Computed values

At the r2SCAN level, K2B12H3Br9 [R3, No. 146] shows a mean atomic volume of 22.5 Å3/atom.

At the r2SCAN level, Li3TmZn5 [P-3m1] shows a formation energy of -0.27 eV per atom.